| formula | space group | case | method | remark | result |
|---|---|---|---|---|---|
| In₈N₃As₅ | Pmm2, no. 25 | - | HSE | - | theoretical gap between filled and empty levels 0.124 eV |
| LiSnAs | R3̄m, no. 166 | Ge_As, 25% Ge | r²SCAN | - | theoretical gap between filled and empty levels 0.000 eV |
| ordered In₀.₂Ga₀.₈P₀.₅Sb₀.₅ | Cm, no. 8 | Sn_In (next to 2 P and 2 Sb), 1 in 4 | r²SCAN | - | theoretical gap between filled and empty levels 0.000 eV |
| Na3Mg2BiO6 | C2/m | Ca substituting for Na (site 1 of 2), 1 in 12 | HSE | - | theoretical gap between filled and empty levels 0.000 eV |
| rock-salt magnesium selenide | - | P_Mg, 1 in 16 | RS-DDH | - | theoretical gap between filled and empty levels 1.361 eV; net spin moment of the cell 1 μB; largest spin moment on one atom 0.346 μB |
| RuGaF₆ | R3̄, no. 148 | neutral Liᵢ, 32-atom cell | HSE | - | theoretical gap between filled and empty levels 0.050 eV; net spin moment of the cell 3 μB; largest spin moment on one atom 0.618 μB |
| α-molybdenum ditelluride | - | Ir_Mo, 1 in 8 | HSE | - | theoretical gap between filled and empty levels 0.000 eV |
| Ru₁₅SSi₁₆ | R3, no. 146 | - | GGA-PBEsol | - | theoretical gap between filled and empty levels 0.000 eV |
| CaMg₆VO₈ | P4/mmm, no. 123 | - | HSE | - | theoretical gap between filled and empty levels 2.337 eV; largest spin moment on one atom 2.399 μB |
| ordered Sn₀.₅Ge₀.₅S₀.₅Se₁.₅ | P3m1, no. 156 | Sb_Sn (next to 3 S and 3 Se), 25% Sb | DFT-LDA | - | theoretical gap between filled and empty levels 0.000 eV |
| chalcopyrite zinc tin arsenide | I4̄2d, no. 122 | vanadium substitutional on Sn, 1 in 8 | HSE | - | theoretical gap between filled and empty levels 0.535 eV; net spin moment of the cell 1 μB; largest spin moment on one atom 1.391 μB |
| cadmium sulphide (CdS) | R3m, no. 160 | neutral Hᵢ, 24-atom cell | DD-r²SCANH | - | theoretical gap between filled and empty levels 0.000 eV |
| K4BeAs2 | R-3m | neutral Be vacancy, 49-atom cell | HSE | - | theoretical gap between filled and empty levels 0.953 eV |
| ordered PbS₀.₇₅Se₀.₂₅ | P1̄, no. 2 | As_Se, 1 in 4 | DFT-LDA | - | theoretical gap between filled and empty levels 0.000 eV |
| CdAl4P4Se | R3m | neutral P vacancy (site 3 of 4), 40-atom cell | HSE | - | theoretical gap between filled and empty levels 0.000 eV |
| Cd2Sn2PSb3 | C2 | Bi substituting for Cd, 8.33% Bi | DFT-LDA | - | theoretical gap between filled and empty levels 0.000 eV |
| HfTe5 | Cmcm | - | r²SCANh | doubtful | theoretical gap between filled and empty levels 0.147 eV |
| ordered GaP₀.₆₂₅Sb₀.₃₇₅ | R3, no. 146 | neutral P_Sb, 32-atom cell | r²SCAN | - | theoretical gap between filled and empty levels 0.025 eV |
| WSnS₄ | P3̄m1, no. 164 | neutral S_W, 48-atom cell | CAM-B3LYP | - | theoretical gap between filled and empty levels 0.000 eV |
| In4AsSb3 | Pmm2 | neutral As vacancy, 32-atom cell | r²SCAN | - | theoretical gap between filled and empty levels 0.000 eV |
| Ag₃AuSe₂ | I4₁32, no. 214 | Mg_Au, 1 in 4 | GGA-PBEsol | - | theoretical gap between filled and empty levels 0.000 eV |
| Mg2C3 | Pnnm | Ni substituting for Mg, 12.5% Ni | GW (G0W0@r²SCAN) | - | theoretical gap between filled and empty levels 1.457 eV |
| lutetium oxysulfide (Lu₂O₂S) | P3̄m1, no. 164 | neutral Vac_O, 30-atom cell | DD-PBE0+SOC | - | theoretical gap between filled and empty levels 2.296 eV |
| YScO₂ | R3̄m, no. 166 | neutral Y_Sc, 28-atom cell | r²SCAN | - | theoretical gap between filled and empty levels 0.000 eV |
| FeGa3 | P42/mnm | Nb substituting for Fe, 1 in 8 | GGA-PBEsol | doubtful: the moment doesn't fit the electron count, so bands are partly filled on this k-mesh | theoretical gap between filled and empty levels 0.000 eV |
| AuGa5Te8 | C2 | I substituting for Te (site 2 of 4), 1 in 16 | GGA-PBEsol | - | theoretical gap between filled and empty levels 0.000 eV |
| ordered Pb₄SnSe₂.₅Te₂.₅ | P1, no. 1 | Sb_Te (site 2 of 5), 1 in 10 | DFT-LDA | - | theoretical gap between filled and empty levels 0.000 eV |
| B20 RuGe | P2₁3, no. 198 | - | GGA-PBEsol | - | theoretical gap between filled and empty levels 0.139 eV |
| GaAl₄N₂P₃ | I4̄m2, no. 119 | Pb_Al (site 1 of 2), 1 in 20 | HSE | - | theoretical gap between filled and empty levels 0.167 eV; net spin moment of the cell 1 μB; largest spin moment on one atom 0.171 μB |
| In₆N₂PAs₃ | P1, no. 1 | - | HSE | - | theoretical gap between filled and empty levels 0.196 eV |
| Cd6STe5 | P3m1 | Ag substituting for Cd (site 4 of 6), 1 in 18 | DD-r²SCANH | - | theoretical gap between filled and empty levels 0.000 eV |
| ordered In₀.₂₅Ga₀.₇₅P₀.₂₅As₀.₇₅ | P3m1, no. 156 | Te_P, 1 in 4 | GGA-PBEsol | - | theoretical gap between filled and empty levels 0.000 eV |